Simulation summary

Formula & Symmetry & Functional & Direct optical absorption onset E$_{onset}$ at 1 μm⁻¹ [eV] & Calculated energy difference ΔE (absorption onset minus band gap) [eV] & Direct optical absorption onset E$_{onset}$ at 10 μm⁻¹ [eV] & Linear absorption coefficient (direct transitions, 589 nm) [per μm] & Limiting efficiency of a 0.5-micrometre-thick solar cell based on the direct absorption spectrum [%] \\
\hline
BaTe$_2$O$_6$ & Cmcm & r²SCAN shifted to the HSE06 gap & 4.17 & 0.84 & 4.22 & 0.00 & 0.0 \\